- monoclinic InNi2Sb [P21], at 6 gigapascals: r2SCAN meta-GGA calculated electronic band gap 0.00 eV
- tetragonal Ni3PtIr3Fe [P-4m2]: BLYP electronic density of states near the Fermi level (within about 0.2 eV) 1.320 states/eV per atom, near-E_F spin polarization 6.86 %, maximum atom-resolved spin moment 2.797 μB
- CuBr2, sheet: GGA-PBE (remark: doubtful) unit cell dimension a 3.501 angstrom, b 8.106 angstrom
- Cs2CdPbBr6 [Fm-3m]: GGA-PBEsol E_form -1.39 eV per atom
- orthorhombic RuTiBa2O6 [Amm2], biaxial ε_∥ = +1.5%, (001) plane: r2SCAN meta-GGA near-E_F spin polarization -84.48 %
- trigonal GaB2N2P [P3m1], at 5 gigapascals: PW91 conduction-band effective mass 0.40 m_0
- monoclinic SnCuAg2 [P21/m], uniaxially strained by +1% along [001]: GGA-PBEsol electronic density of states near the Fermi level (within about 0.2 eV) 0.248 states/eV per atom, E_strain 0.215 meV/atom, uniaxial normal stress (compression negative) 0.395 GPa
- tetragonal GeTiO3 [P4mm]: mBJ calculated electronic band gap 2.32 eV